PBE0 gives a neutral bromine vacancy defect (Vac_Br) in BrI2NbO (C2) (30-atom cell) (remark: doubtful: differences from other cells or methods may come from unequal k-meshes, smearings or other settings) a maximum atom-resolved spin moment of 0.396 Bohr magnetons.

MACE-MPA-0 (machine-learned potential) predicts that MnRuBi4 (P2/m) has a volume of 25.5 Å^3/atom.

r2SCAN+rVV10 gives an atomically thin sheet of AlCl3 an E_vac − E_CBM of 1.99 eV.

DFT-PBEsol gives the (010) BiGaSe3 surface (P21/m) (3.9 Å film) a ⟨dNN⟩ of 2.452 angstrom, a slab thickness d between the centres of the outermost atoms of 3.250 angstrom and a shortest interatomic distance of 2.337 angstrom.

PET-MAD-S 1.6 (machine-learned potential) gives Au8In (C2/m) a bulk modulus B0 of 111 GPa.

DFT-PBEsol predicts that a fluorine atom occupying a nitrogen lattice site (F_N) in δ′-NNb (P63/mmc) (1 in 18) has a substitutional energy of 2.04 eV.

r2SCAN+rVV10 gives a neutral native niobium interstitial (Nb_i) in ordered Ta0.5Nb0.5P (Pc) (32-atom cell, from the pure elements) (remark: doubtful: it includes the strain energy of another functional's geometry) a defect formation energy of 7.01 eV.

DFT-HSE06 gives the (100) Co3Mn4Ni surface (I4/mmm) (6.0 Å film) (remark: doubtful) a spin polarization ratio near the Fermi energy of -16.12 %.

r2SCAN+rVV10 gives the (11-20) surface of MoRhCo2 (P3m1) (5.3 Å film) a magnetization M of 1.00 μB/atom.

DFT (LDA) predicts that Ag10Au2AlSn3 (Pmm2) (far pair) (remark: doubtful) has a density of electronic states g(E) within roughly 0.4 eV on either side of the Fermi level of 0.286 states/eV per atom.

DFT-PBEsol predicts that the (11-20) ordered Cd0.75Zn0.25S surface (R3m) (10.1 Å film) has a surface energy γ of 0.40 J m-2.

DFT-HSE06 gives the (010) AlAu2Zn2 surface (Cmc21) (13.7 Å film) a density of electronic states g(E) within roughly 0.2 eV on either side of the Fermi level of 0.308 states/eV per atom.

r2SCAN+rVV10 predicts that TaW (P-1) has a ΔEf of -0.07 eV per atom.

DFT-r2SCAN predicts that the (10-10) CsI3Ni surface (P63/mmc) (13.7 Å film) (remark: not the ground state) has an ionization potential (IP) of 4.94 eV.

SCAN+rVV10 gives Si2Ta (I4/mmm) a density of electronic states g(E) within roughly 0.4 eV on either side of the Fermi level of 0.267 states/eV per atom.

DFT-r2SCAN predicts that the (110) Heusler Au2InY surface (Fm-3m) (9.7 Å film) has a surface energy γ of 1.03 J m-2.

DFT-r2SCAN predicts that ordered Zr0.75Ti0.25V2N (I4mm) has a density of electronic states g(E) within roughly 0.4 eV on either side of the Fermi level of 0.798 states/eV per atom and an excess enthalpy over a mechanical mixture of P4/nmm TiV2N and P4/nmm ZrV2N of 21.24 meV/atom.

DFT-HSE06 predicts that Al4CoCu2 (C2/m) has a density of electronic states g(E) within roughly 0.2 eV on either side of the Fermi level of 0.308 states/eV per atom.

DFT-HSE06 gives a neutral Al vacancy (site 1 of 4) in GaAlP2 (C2) (32-atom cell, from the pure elements) (remark: doubtful: it includes the strain energy of another functional's geometry) a defect formation energy of 5.80 eV.

DFT-PBEsol predicts that the (100) SbY2 surface (P4/nmm) (4.4 Å film) has a work function of 3.24 eV.

DFT-PBEsol predicts that the (001) CuFePd3 surface (Cmcm) (7.7 Å film) has a calculated band gap Eg of 0.00 eV.

PBEsol+U predicts that a cadmium atom occupying a lithium lattice site (Cd_Li) in LiMnO2 (Fddd) (1 in 8) has a total magnetic moment per cell of 1 Bohr magnetons and a maximum atom-resolved spin moment of 4.571 Bohr magnetons.

DFT-HSE06 predicts that In2Ga2AlSb5 (I-4m2) has a calculated smallest valence-to-conduction band gap at the same k-point of 0.722 eV.

GAM gives Co substituting for Au in L12 AuCu3 (Pm-3m) (1 in 8) a density of electronic states g(E) within roughly 0.4 eV on either side of the Fermi level of 0.355 states/eV per atom, a spin polarization ratio near the Fermi energy of -19.57 % and a maximum atom-resolved spin moment of 1.700 Bohr magnetons.

DFT-r2SCAN predicts that MgZrIn6 (P4/mmm) has a density of electronic states g(E) within roughly 0.4 eV on either side of the Fermi level of 0.428 states/eV per atom.

DFT-PBEsol gives the neutral hydrogen interstitial (H_i) in In2Ti5 (C2/m) (28-atom cell, Ti-rich) a defect formation energy of -0.91 eV.

r2SCAN0 gives wurtzite MgSe (P63mc) a calculated widest band gap in the vicinity of the Fermi level of 4.721 eV and a calculated HOMO-LUMO gap of 4.721 eV. Measurements on MgSe (zinc blende, F-43m) find a band gap of 4.05 eV (300 K).

DFT-PBEsol predicts that the (100) KLiTe2Zn surface (C2/m) (18.0 Å film) has a calculated smallest valence-to-conduction band gap at the same k-point of 1.497 eV.

DFT-r2SCAN predicts that a neutral chromium-on-tungsten antisite defect (Cr_W) (site 2 of 2) in CrN6NbW4 (P-6m2) (48-atom cell) (remark: not the ground state) has a density of electronic states g(E) within roughly 0.4 eV on either side of the Fermi level of 0.471 states/eV per atom, a spin polarization ratio near the Fermi energy of 26.41 %, a total magnetic moment per cell of 10.32 Bohr magnetons and a maximum atom-resolved spin moment of 2.483 Bohr magnetons.

HISS predicts that In15RuSb16 (I-43m) has a maximum atom-resolved spin moment of 0.029 Bohr magnetons.

DFT-PBEsol predicts that Ir8PdTi23 (I-4m2) has a density of electronic states g(E) within roughly 0.4 eV on either side of the Fermi level of 1.212 states/eV per atom.

MACE-MPA-0 (machine-learned potential) predicts that Br substituting for Se in pyrite-type MgSe2 (Pa-3) (1 in 16) has a substitutional energy of -0.22 eV.